Within DFT-LDA, ZrNbSe4 (P2/m) (-3% uniaxial strain along [001]) is found to have a DOS near E_F (about ±0.2 eV) of 0.459 states/eV per atom.
KHf2Cl6 (P-31m) was studied in v2-sregTM, where its DOS near E_F (about ±0.2 eV) equals 0.903 states/eV per atom.
Co7Cr (P4/mmm) was studied in vdW-DF-cx (remark: doubtful), where its DOS near E_F (about ±0.2 eV) equals 1.279 states/eV per atom, its spin polarisation of the electronic states near the Fermi level equals -47.70 % and its largest atomic spin magnetic moment equals 1.618 μ_B.
Within BEEF-vdW, AlPt2Ti (Fm-3m) is found to have a DOS near E_F (about ±0.2 eV) of 0.859 states/eV per atom and a mean Fermi speed of 3.766 10⁵ m/s.
PdPt2NiGe2 (P3m1) (+1.5% uniaxial strain along [1-100]) was studied in r2SCAN meta-GGA, where its DOS near E_F (about ±0.2 eV) equals 0.369 states/eV per atom, its energy relative to the unstrained structure equals 1.291 meV/atom and its uniaxial tensile stress (negative in compression) equals 1.910 GPa.
Within r2SCAN meta-GGA, Pd4CrW (P4/mmm) (remark: not the ground state; doubtful) is found to have a DOS near E_F (about ±0.2 eV) of 0.916 states/eV per atom.
Within r2SCAN meta-GGA, Hf3AuN (Pm-3m) (-1% biaxial strain in the (110) plane) is found to have a DOS near E_F (about ±0.2 eV) of 0.499 states/eV per atom, an energy relative to the unstrained structure of 3.204 meV/atom and a mean biaxial stress (tension positive) of -3.226 GPa.
In2Ti3Ta3 (I4mm) was studied in SOGGA, where its DOS near E_F (about ±0.2 eV) equals 0.785 states/eV per atom.